LiBeBO3 [#9] was studied in r2SCAN, where its crystallographic density Dx equals 2.63 g/cm3, its E_hull (compound itself excluded from the hull) equals 40 meV per atom and its cohesive energy equals 6.01 eV per atom.

LiFe2As2 [#4] was studied in r2SCAN, where its volume per atom equals 18 Å3/atom.